Computed values

Pb2BiNbO6 [P4/mmm] by mBEEF => ΔEf -1.55 eV/atom
monoclinic RbTaOI4 [C2] by HSE06+D3(BJ) => hole effective mass (harmonic mean over directions) 0.824 m_0, GH 14.67 GPa, VRH Young's modulus 35.05 GPa, highest Γ-point phonon frequency of the simulation cell 592.3 cm⁻¹, Hill-averaged Poisson ratio 0.195